Computed values

When a Ge substitutional on Mo in MoSi<sub>2</sub> in I4/mmm is calculated with r2SCAN + defect scattering theory (remark: not checked against measurements; only the initial slope, as a whole at.% may add far less; may not be converged with the cell's size), the average residual resistivity per at.% over crystal directions, dilute limit is 306 μΩ cm per at.%, the dilute-limit defect resistivity per at.% for current along a is 395 μΩ cm per at.% and the Δρ<sub>0</sub>,c per at.% in the dilute limit is 126 μΩ cm per at.%.
We ran RPBE on a 4-atom W cluster on bare tetragonal W2N(001), of the β-Mo2N type (unreacted with the surface) (remark: the same calculation in r2SCAN+rVV10 missed its lab check; rests on an intact structure that is metastable against reacting with the surface; the surface is metastable, as it has a lower form) and found that its energy of the heaped or upright form less the flat-lying form is 0.73 eV.
We ran r2SCAN on r2SCAN+rVV10 geometries on a surface O atom (bonded to Si; accepting 2 H bonds from O; 0.6 Å below the adsorbate-free surface's top heavy atom) beside reacted 1,3-dimethylimidazol-2-ylidene (turned into C5H9N2 (with H from the slab, with no bond to the surface)) on OH-terminated amorphous SiO<sub>2</sub> (4.1 OH nm⁻²) (adsorption density 0.69 nm⁻²) (remark: one small patch, and a learned potential made the glass; the surface is metastable, as it has a lower form; other products may be lower) and found that its Bader effective charge of oxygen in the ground state is -1.53 e and its Bader charge of O with the core hole (hole charge included) is -0.84 e.
When Co on Hf's site in monoclinic HfO2 in P21/c (charge +2, spin 3/2, about C1 symmetry, nucleus: O with 1 Co at 1.90 Å and 3 Hf at 2.17 to 2.29 Å, 1.9 Å from the atom with the most spin) is calculated with HSE06 (remark: a lower, rearranged state exists; the ground state is unsure), the ¹⁷O principal hyperfine coupling constant (smallest in magnitude) is -0.48 MHz, the intermediate-magnitude principal value of the ¹⁷O hyperfine tensor is -0.77 MHz, the largest-magnitude principal value of the ¹⁷O hyperfine tensor is 10.1 MHz and the core correction A<sub>1c</sub> to the ¹⁷O Fermi-contact hyperfine coupling is -3.40 MHz.
When self-trapped holes (a peroxide at charge +2) in amorphous In-Ga-Zn oxide (In:Ga:Zn = 10:1:1) (on atoms within a few Å of an O site at the top of the valence band, originally bonded to In at 2.04 Å, In at 2.06 Å, In at 2.11 Å) is calculated with HISS (remark: a learned potential made the glass; not checked against measurements, and a related check on crystals missed; a single hole may be bound too weakly; one site in one model), the effective electron correlation energy (U) is -1.04 eV.
We ran PBEsol on HSE06 geometries on the F interstitial in InGaZnO<sub>4</sub> in P2/m (Ga and Zn ordered in rows, charge +2, spin 3/2, about Cs symmetry, nucleus: F with 1 Ga at 1.92 Å and 2 Zn at 1.99 to 2.00 Å, part of the defect, 4.45 Å from the atom with the most spin) (remark: in a test radical the isotropic part was over 25% off the all-electron value) and found that its Fermi contact hyperfine constant for ¹⁹F is -7.73 MHz and its ¹⁹F axial hyperfine parameter (A∥ − a<sub>iso</sub>)/2 is -15.3 MHz.
When an isolated neutral Cr–Ge atom pair (state: lowest found, energy reference: free atoms) is calculated with scalar-relativistic Hartree-Fock (remark: not checked against measurements), the E<sub>int</sub> at R = 1.2 Å is 44.45 eV, the E<sub>int</sub> at R = 1.3 Å is 28.99 eV, the E<sub>int</sub> at R = 1.4 Å is 19.23 eV, the E<sub>int</sub> at R = 1.5 Å is 12.90 eV, the E<sub>int</sub> at R = 1.6 Å is 8.690 eV and the E<sub>int</sub> at R = 1.8 Å is 3.860 eV.
We ran RPBE//rev-vdW-DF2 on the reaction Ni(CH2CHCH2)(Cp)* → Ni(Cp)* + CH2CHCH2* on Ni(111) (remark: this method puts whole depositions too far uphill) and found that its reaction energy with each species adsorbed separately is -1.36 eV.
When the reaction SiH3CH3(g) → SiH2CH3* + H* (dissociative adsorption) at the two atoms of one dimer (bare Si and bare Si) on clean Si<sub>0.25</sub>Ge<sub>0.75</sub>(001)-(2×1) at the in-plane lattice constant of Si (−3.0% strain) (in-plane supercell area 2.36 nm²) is calculated with rev-vdW-DF2//r2SCAN+rVV10 (remark: r2SCAN+rVV10 missed its lab check on barriers; one random arrangement of the alloy), the surface reaction barrier from the adsorbed reactant, E<sub>act</sub> is 0.39 eV, the transition-state energy relative to the separated reactants is -0.04 eV, the barrier for the reverse reaction is 1.92 eV and the overall barrier height, largest energy difference between any state and a later, higher one is 0.39 eV.
We ran r2SCAN on an In atom (bonded to 6 O; 2.59 Å from the defect) at interstitial H (charge -1; as a hydroxyl; nearest metals In at 2.6 Å, Ga at 2.6 Å, In at 2.8 Å, In at 2.8 Å and In at 3.1 Å) in a-In-Ga-O (cation ratio In:Ga = 3:1) (remark: such values missed their lab check, which had only other elements; a learned potential made the glass; it may ionize in a larger cell; metals trap two of the electrons, and in HSE06 such forms are almost never as stable as charge +1; includes a lasting rearrangement of the glass) and found that its nuclear quadrupole interaction constant C_Q(¹¹⁵In) is -215 MHz and its EFG tensor asymmetry is 0.32.
When BuOH adsorbed on TiN(111), with a full layer of NH in the places of the next N (molecular adsorption, coverage 1.08 nm⁻²) is calculated with r2SCAN+rVV10 (remark: an idealized termination), the Bader charge on the adsorbate (net, positive for electron loss) is -0.03 e and the change in work function on adsorption (ΔΦ) is 0.21 eV.
We ran PBE0-D3(BJ)//ωB97X-D3(BJ) on the gas-phase dissociation InMe2(CH2SiMe3) → InMe(CH2SiMe3) + CH3 (remark: not checked against measurements) and found that its ΔE<sub>diss</sub>(0 K) is 2.59 eV.
We ran rev-vdW-DF2 on H loss from cyclo[C(CH<sub>2</sub>CH<sub>2</sub>)CH(O)CHCHCHCH]* to the surface, giving cyclo[C(CHCH<sub>2</sub>)CH(O)CHCHCHCH]* + H*, on Ru(10-15) (remark: not checked against measurements) and found that its reaction energy with each species adsorbed separately is -0.61 eV.
We ran transition-state theory on ωB97M-V//PBE0-D3(BJ) on the gas-phase reaction Ti(OEt)4 + NH3 → Ti(NH2)(OEt)3 + EtOH (remark: not checked against measurements; the saddle lies below the separated products; the barrier from the reactants' complex may be much higher) and found that its log10(k′/s⁻¹), with k′ the pseudo-first-order rate constant at 100 Pa co-reactant and 200 °C is -4.3, its log10(k′/s⁻¹), with k′ the pseudo-first-order rate constant at 100 Pa co-reactant and 300 °C is -3.1 and its log10(k′/s⁻¹), with k′ the pseudo-first-order rate constant at 100 Pa co-reactant and 400 °C is -2.3.
When isolated tellurium adatom on an unsupported 2H-MoS<sub>2</sub> monolayer is calculated with HSE06 (remark: not checked against measurements), the charge-neutral formation energy relative to the elemental solid of Te is 1.50 eV.
When the reaction Si-H + H2S → Si-SH + H2 of one molecule with one Si-H bond in hydrogenated amorphous silicon nitride (SiN:H) with 20% H (modelled as Si44N62H26) (mean over 3 typical bonds) is calculated with PBE0-D3(BJ) on r2SCAN+rVV10 geometries (remark: barely checked against measurements; the glass is a bond-switching model; probably about 0.2 eV too low, to judge by coupled cluster on molecules; at some sites it includes the molecule's move from another atom, where it may react more easily), the activation energy relative to the molecule's lowest-energy state next to the bond is 1.42 eV.
When a Na substitutional on Zr in HfZrO<sub>4</sub> in Cmmm is calculated with DD-RSH-CAM, the (0/1+) charge transition level above the VBM is 1.19 eV, the (0/1+) charge transition level below the CBM is 5.26 eV, the (2−/0) charge transition level above the VBM is 1.87 eV, the (2−/0) charge transition level below the CBM is 4.58 eV, the (3−/2−) charge transition level above the VBM is 1.92 eV and the (3−/2−) charge transition level below the CBM is 4.53 eV.
We ran r2SCAN on As substituting for Si at the coincidence interface of C54 TiSi2(001) with Ti-terminated TiN(111) (substituting for Si 1.1 Å from the interface plane, one solute atom per 1.38 nm², matched at 7:19 surface cells, rotated by 4.2°, TiN strained by -3.1% and -3.6%, with a the shortest axis and c the longest) (remark: not checked against measurements; an idealized interface, with no sites tried inside the TiN; may not be fully relaxed; the host has moments that may be an artifact; the interface was relaxed in a higher electronic state) and found that its ΔE<sub>seg</sub> from a substitutional site in bulk TiSi<sub>2</sub> (negative = attractive) is -0.30 eV.
When the elementary step BHBr<sub>2</sub>* + * → BBr<sub>2</sub>* + H* on Mo(321) is calculated with harmonic transition-state theory on RPBE//rev-vdW-DF2, the log10 of the forward rate coefficient in s⁻¹ at 200 °C is 8.4, the log10 of the forward rate coefficient in s⁻¹ at 300 °C is 9.2, the log10 of the forward rate coefficient in s⁻¹ at 400 °C is 9.9, the log10 of the backward rate constant in site⁻¹ s⁻¹ at 300 °C and unit coverages is 9.4 and the log10 of the reaction probability per gas-surface collision at 300 °C is 0.0.
We ran PBE0-D3(BJ)//ωB97X-D3(BJ) on the gas-phase reaction e + MnS → Mn⁺ + S + 2e (remark: not checked against measurements) and found that its thermochemical threshold at 0 K is 10.35 eV.
When ScAu in Pm-3m (r2SCAN structure) is calculated with r2SCAN with spin–orbit coupling + Boltzmann transport with a constant mean free path (remark: the same calculation in r2SCAN missed its lab check; the lattice has imaginary phonons at 295 K in one or more functionals), the apparent carrier density 1/(e·abs(⟨R<sub>H</sub>⟩)) at 295 K is 12.1 ×10²² cm⁻³ and the Hall mobility per nm of mean free path at 295 K is 0.505 cm²/(V s).
When gaseous WSF (name: fluorosulfidotungsten) is calculated with ωB97X-D3(BJ), the q<sub>Hirshfeld</sub>(W) is 0.48 e, the q<sub>Hirshfeld</sub>(S) is -0.24 e, the q<sub>Hirshfeld</sub>(F) is -0.24 e, the Hirshfeld atomic spin population of tungsten is 3.05, the Hirshfeld atomic spin population of sulfur is -0.09 and the Hirshfeld atomic spin population of fluorine is 0.04.
We ran r2SCAN+rVV10 on the reaction GeH4(g) → GeH3* + H* (dissociative adsorption) at the two atoms of one dimer (bare Ge and bare Ge) on clean Si<sub>0.5</sub>Ge<sub>0.5</sub>(001)-(2×1) at the in-plane lattice constant of Si (−2.0% strain) (in-plane supercell area 2.36 nm²) (remark: this method missed its lab check on barriers; one random arrangement of the alloy) and found that its surface reaction barrier from the adsorbed reactant, E<sub>act</sub> is 0.65 eV, its transition-state energy relative to the separated reactants is 0.28 eV, its barrier for the reverse reaction is 1.94 eV and its overall barrier height, largest energy difference between any state and a later, higher one is 0.65 eV.
We ran r2SCAN+rVV10//rev-vdW-DF2 on surface decomposition of Al(CH<sub>3</sub>)<sub>2</sub>BrCl* to Al(CH<sub>3</sub>)<sub>2</sub>Br* + Cl* on the Al termination of Al<sub>3</sub>Ta(110) (remark: this method puts whole depositions too far uphill) and found that its reaction energy with each species adsorbed separately is -0.32 eV.